First-principles data

r2SCAN meta-GGA gives Ca2OSe (space group I-42d) an E_form of -2.6 eV/atom.

r²SCAN+SOC gives ScCuZn2 (space group Fm-3m, No. 225) an E_form of -0.3 eV/atom.

mBEEF gives Sr2ZnAl3 (space group Cm, No. 8) (remark: doubtful: it includes the strain energy of another functional's geometry) an E_form of -0.3 eV/atom.

r2SCAN meta-GGA gives Hf3AuCu2 (space group P4/mmm, No. 123) an E_form of -0.2 eV/atom.

HSE06 hybrid DFT gives ZrTi2Pd (space group P4/mmm, No. 123) (remark: doubtful: it includes the strain energy of another functional's geometry) an E_form of -0.3 eV/atom.

SCAN predicts that Ca2MgSe3 (space group P-3m1, No. 164) has an E_form of -2.0 eV/atom.

rev-vdW-DF2 gives ordered LiTa0.5Nb2.5O8 (space group P1, No. 1) (remark: doubtful: it includes the strain energy of another functional's geometry) an E_form of -2.7 eV/atom.

DFT (PBEsol) predicts that pyrochlore lutetium stannate has an E_form of -2.6 eV/atom.

DFT (PBEsol) predicts that ordered Cs0.5K0.5ZnP (space group P-3m1, No. 164) has an E_form of -0.4 eV/atom.

r2SCAN meta-GGA gives CdPbSn2Te4 (space group P2/m, No. 10) an E_form of -0.3 eV/atom.

r2SCAN meta-GGA predicts that ScPtCuZn (space group F-43m, No. 216) has an E_form of -0.7 eV/atom.

HSE06 hybrid DFT predicts that L10 TaIr has an E_form of -0.7 eV/atom.

DFT (PBEsol) predicts that Cd3Sn3Se5Te (space group P3m1, No. 156) has an E_form of -0.3 eV/atom.

HSE06 hybrid DFT predicts that AISe (space group Pmn2_1, No. 31) has an E_form of -0.5 eV/atom. As measured, AgInSe2 (I-42d) has a formation enthalpy of -241.8 kJ/mol.

DFT (PBEsol) gives YScAl4 (space group F-43m) an E_form of -0.5 eV/atom.

DFT-LDA gives ordered GaSbTe2.5Se0.5 (space group Cm, No. 8) (remark: doubtful: it includes the strain energy of another functional's geometry) an E_form of -0.2 eV/atom.

DFT (PBEsol) gives ordered Sc0.5In0.25Al0.25N (space group C2/m, No. 12) an E_form of -1.3 eV/atom.

DFT (PBEsol) predicts that ordered ScTa0.5Nb0.5O4 (space group P-1, No. 2) has an E_form of -3.2 eV/atom.

r2SCAN meta-GGA gives Cu2SbTe (space group P-6m2) an E_form of 0.0 eV/atom.

r²SCAN+D3(BJ)-ATM gives ordered TiTaSe0.25S0.75 (space group I4mm, No. 107) an E_form of -1.0 eV/atom.

HSE06 hybrid DFT predicts that C15 TaCo2 (remark: doubtful) has an E_form of -0.1 eV/atom.

rVV10 predicts that Sc2BiSbSe4Te2 (space group Cm) has an E_form of -0.9 eV/atom.

DFT (PBEsol) gives RhNi3 (space group I4/mmm, No. 139) an E_form of 0.0 eV/atom.

r2SCAN meta-GGA gives TaSn3S5Te2Se (space group Pm, No. 6) (remark: doubtful: it includes the strain energy of another functional's geometry) an E_form of -0.5 eV/atom.

DFT-LDA gives ordered Cs0.5Rb0.5LiSe (space group P4mm, No. 99) an E_form of -1.4 eV/atom.

r2SCAN meta-GGA gives ordered Na1.5Li0.5Te (space group P-4m2, No. 115) an E_form of -1.1 eV/atom.

HSE06 hybrid DFT predicts that Hf5Mo (space group Cmmm, No. 65) has an E_form of 0.0 eV/atom.

PET-OMat-S (machine-learned potential) predicts that ordered Mg0.25Zn0.75S0.5Te0.5 (space group R3m, No. 160) has an E_form of -0.6 eV/atom.

RPA@r²SCAN gives In3BN4 (space group P-43m, No. 215) an E_form of 0.0 eV/atom.

MACE-MPA-0 (machine-learned potential) predicts that LiAgB2Te4 (space group I-4, No. 82) (remark: doubtful: it relaxed to a cell whose proportions differ from the given one's by over 8%) has an E_form of 0.0 eV/atom.

DFT-LDA gives ordered Bi2AsTe0.5Se1.5 (space group Cm, No. 8) (remark: doubtful: it includes the strain energy of another functional's geometry) an E_form of -0.1 eV/atom.

HSE06 hybrid DFT gives tetragonal silver gallium disulfide an E_form of -0.6 eV/atom. Experiment gives it a formation enthalpy of -302.8 kJ/mol (298 K, EMF).